We ran B2GP-PLYP-D3(BJ)//ωB97X-D3(BJ) on the gas-phase dissociative ionization e⁻ + MoCpBr → MoCp + Br⁺ + 2 e⁻ (remark: not checked against measurements) and found that its thermochemical threshold energy at 0 K is 16.59 eV.
We ran LAK on r2SCAN geometries on an In atom (bonded to 6 O; 2.55 Å from the defect) at interstitial H (charge +1; as a hydroxyl; nearest metals Ga at 2.5 Å, Ga at 2.5 Å, In at 2.6 Å, Ga at 2.7 Å and In at 3.1 Å) in amorphous In-Ga-Zn-O (In:Ga:Zn = 2:2:1) (remark: such values missed their lab check, which had only other elements; a learned potential made the glass) and found that its quadrupole coupling C_Q of ¹¹⁵In is -342 MHz.
When the conversion of HF and In(OH)₂(AsH₂)(H₂O) to AsH₃ and InF(OH)₂(H₂O) in an aqueous medium (undissociated molecules at 1 mol/L in pure water, no explicit solvent) is calculated with LC-ωPBE-D3(BJ)/SMD//B3LYP-D4 (remark: checked against only a few measurements; the continuum hydrates HF too weakly), the Gibbs energy of reaction at 25 °C is -8.7 kJ/mol.
When the reaction Al(HCOO)3* → Al vacancy + Al(HCOO)3(g) at a top Al atom (originally bonded to 5 F) on amorphous AlF3 (1.39 nm² cell) is calculated with HSE06-D3(BJ)//r2SCAN+rVV10 (remark: not checked against measurements; one site of one small amorphous model), the desorption energy of the etch product is 4.00 eV.
When heavily selenium-doped β-Ga₂O₃ (C2/m) with dopants occupying 2.78% of the oxygen sites (1.6×10²¹ atoms/cm³) (periodic array of neutral dopants, site beside 3 Ga (1 of them tetrahedral), at the undoped r2SCAN lattice, no spin-orbit coupling) is calculated with HSE06 on r2SCAN geometries (remark: not checked against measurements), the shift on doping of the lowest level into which the valence band edge splits is -0.130 eV, the spectral weight of the lowest level into which the valence band edge splits is 49 %, the shift on doping of the second-lowest level into which the valence band edge splits is -0.074 eV, the spectral weight of the second-lowest level into which the valence band edge splits is 27 %, the shift on doping of the third-lowest level into which the valence band edge splits is 1.074 eV and the spectral weight of the third-lowest level into which the valence band edge splits is 12 %.
When the TMGa precursor adsorbed on a bare (111)-oriented Cu₂O substrate (coverage 0.81 per nm², intact) is calculated with r2SCAN+rVV10 (remark: not checked against measurements; partly dissociated, with a bond stretched by over 18%; at best metastable, as a reacted form is lower in r2SCAN+rVV10), the adsorption energy (negative if bound) is -1.82 eV.
We ran r2SCAN on W_Si at the (114)[11̄0] symmetric tilt grain boundary in C11b WSi₂ (substituting for Si 1.7 Å from the boundary plane, one antisite atom per 0.82 nm²) (remark: not checked against measurements) and found that its segregation energy from a substitutional site in bulk WSi2 (negative if bound) is -1.89 eV.
We ran HSE06 on r2SCAN+rVV10 geometries on polar orthorhombic (Pca21) ZrO2 with Ge on 6.25% of the cation sites ((111) film at +2% biaxial strain, one quasi-random Zr30Ge2O64 cell, uniform polarization reversal through the tetragonal structure) (remark: not checked against measurements; the polar phase is strongly distorted; the path passes a structure below both polar states; the tetragonal structure is distorted) and found that its switching barrier is 16.4 meV per formula unit.